DFT results

## antiperovskite Ba$_3$SnO
r²SCAN+rVV10 results
visible light transmittance of a film 10 nm thick: 38 %
LSPR quality factor −ε′/ε″ (λ = 633 nm): 0.00
reflectivity R(λ = 633 nm): 40 %
variation of reflectance R with polarisation at 633 nm: 0 points
mean interband contribution to Im ε between 800 and 2500 nm: 11.2
volume-normalized absorption cross-section of a small spherical particle in water, averaged over λ = 700–1350 nm: 5.5 μm² per μm³

## CrSi$_2$ (chromium silicide) in #139
r²SCAN results
density ρ: 5.16 g/cm³
ΔE vs. competing phases: -120 meV per atom
cohesive energy per atom: 4.53 eV per atom
DOS at E$_F$: 0.05 per eV per atom
measured: CrSi2 (C40, P6222): density = 4910 kg/m³

## NaSbS$_2$ in #15
r²SCAN+rVV10 results
E$_{form}$: -0.8 eV per atom

## β-PtI$_2$ in #14
strained cells' levels (r²SCAN, without spin-orbit coupling) results
conduction-band deformation potential: 0.5 eV

## AlGeBO5 in Pnnm, temperature: 300
r²SCAN results
r2SCAN Boltzmann-transport lattice thermal conductivity κ$_l$ along the best-conducting direction at 300 K: 23.11 W/(m K)
mean κ$_{lat}$ at 300 K with no phonon–isotope scattering (r2SCAN phonon BTE): 19.89 W/(m K)
four-phonon contribution to the total scattering rate of heat-carrying phonons at 300 K (BTE, r2SCAN): 4.6 %
phonon mean free path at 50% cumulative lattice thermal conductivity at 300 K (BTE, r2SCAN): 126.5 nm
aa component of the lattice thermal conductivity tensor at 300 K (BTE with r2SCAN force constants): 15.54 W/(m K)
b-axis lattice thermal conductivity at 300 K from the Boltzmann transport equation with r2SCAN: 19.72 W/(m K)

## Dy$_2$CdTe$_4$ (dysprosium cadmium telluride) in #227
r²SCAN+rVV10 results
r2SCAN Boltzmann-transport lattice thermal conductivity κ$_l$ along the best-conducting direction at 300 K: 2.08 W/(m K)

## Cs$_4$Mg$_3$Br$_4$Cl$_6$ in #139
r²SCAN results
r2SCAN Boltzmann-transport lattice thermal conductivity κ$_l$ along the best-conducting direction at 300 K: 1.45 W/(m K)

## In$_2$Ti$_2$O$_7$ (indium titanium oxide) in #227, (331)-oriented surface
r²SCAN results
surface energy: 1.0 J m⁻²

## AlGeSe$_3$ in #148
G0W0 from r²SCAN (with r²SCAN's spin-orbit coupling added) results
theoretical smallest direct gap from G0W0 with spin-orbit coupling: 2.61 eV
theoretical energy of the minimum direct gap above E$_g$ in G₀W₀ with SO coupling: 0.34 eV

## Zr-Ag compound ZrAg$_2$ in #191, (11$\bar{2}$0)-oriented surface
r²SCAN results
surface energy: 1.6 J m⁻²

## Ba4PbBi2 in I-42d
r²SCAN results
largest local moment: 0.66 Bohr magnetons
net magnetization: 0.00 T
magnitude of the spin polarization at the Fermi level: 0.00 %
FM stabilisation energy against the most favourable competing order: -16 meV per magnetic atom

## RbKPt in Pnma, (101) surface
r²SCAN+rVV10 results
remark: perhaps lowered by a distortion
surface energy: 0.4 J m⁻²